## 4H-SiC (space group P63mc), S on C's site next to Ti on Si's site, in its lowest form at each charge
DFT (r2SCAN) results
remark: not checked against measurements
algebraically smallest eigenvalue of P_ij, the elastic dipole tensor, in the +2 charge state with E_F at the valence-band edge (positive if the crystal expands): 1.8 eV
middle principal elastic dipole moment at charge +2, Fermi level at VBM (sign convention: positive expands the crystal): 28.4 eV
maximum eigenvalue of the elastic dipole tensor P_ij for q = +2 and E_F = E_VBM (positive = expansive): 28.4 eV

## monoclinic HfO₂ (space group P2₁/c), Si–Si defect pair (Si_Hf–Si_Hf), energetically preferred configuration in each charge state
DD-r2SCAN results
remark: not checked against measurements
algebraically smallest eigenvalue of P_ij, the elastic dipole tensor, in the -2 charge state with E_F at the valence-band edge (positive if the crystal expands): -11.5 eV
middle principal elastic dipole moment at charge -2, Fermi level at VBM (sign convention: positive expands the crystal): 13.5 eV
maximum eigenvalue of the elastic dipole tensor P_ij for q = -2 and E_F = E_VBM (positive = expansive): 14.5 eV

## wurtzite GaN (space group P6₃mc), Li–Ge defect pair (Li_Ga–Ge_Ga), energetically preferred configuration in each charge state
HSEsol results
remark: not checked against measurements
algebraically smallest eigenvalue of P_ij, the elastic dipole tensor, in the -1 charge state with E_F at the valence-band edge (positive if the crystal expands): -1.5 eV
middle principal elastic dipole moment at charge -1, Fermi level at VBM (sign convention: positive expands the crystal): -1.2 eV
maximum eigenvalue of the elastic dipole tensor P_ij for q = -1 and E_F = E_VBM (positive = expansive): 1.0 eV

## HfO₄Zr (space group Pc), vacancy–Mg defect pair (V_O–Mg_Hf), alloy with ordered site occupancies, energetically preferred defect structure taken separately for each charge
DD-r2SCAN results
remark: not checked against measurements
algebraically smallest eigenvalue of P_ij, the elastic dipole tensor, in the 0 charge state (positive if the crystal expands): -6.0 eV
P_2 (q = 0), elastic dipole tensor eigenvalue with P_1 ≤ P_2 ≤ P_3 (positive for expansion): 2.1 eV
largest principal value of the elastic dipole tensor in charge state 0 (positive for lattice expansion): 5.0 eV